When an Y dopant on a Si site (Y(Si)) in zinc-blende SiGe (F-43m, #216) (ordered alloy, q = -1) is calculated with r²SCAN (remark: such values missed their lab check; one k-point can split like atoms by about 0.3 eV), the initial-state Ge 2p binding-energy shift from the perfect crystal (one atom 1.4 Å from the defect's centre) is -0.65 eV, the initial-state Ge 2p binding-energy shift from the perfect crystal (one atom 3.8 Å from the defect's centre) is -0.89 eV, the initial-state Ge 2p binding-energy shift from the perfect crystal (mean over 2 atoms 3.9 Å from the defect's centre, the lower in value of 2 sorts there) is -0.92 eV, the initial-state Ge 2p binding-energy shift from the perfect crystal (mean over 2 atoms 3.9 Å from the defect's centre, the higher in value of 2 sorts there) is -0.12 eV and the initial-state Ge 2p binding-energy shift from the perfect crystal (mean over 3 atoms 4.0 Å from the defect's centre) is -0.15 eV.